DFT results

## low-density non-crystalline InGaZnO₄ (mass density 4.75 g/cm³), Ga atom (bonded to 4 O at 1.76 to 1.89 Å), defect-free, quenched sample 5
HSE06 on r2SCAN geometries results
remark: such values missed their lab check; a learned potential made the glass; the sign means little, as η is near 1
gallium-71 quadrupolar coupling C_Q: -27.5 MHz